Computed values

formula	symmetry	theory	frequency of the highest polar LO mode [cm-1]
HgCd₂Te₂Se	#36	r²SCAN and r²SCAN+rVV10	195
CuScOTe	#129	DFT-r2SCAN	566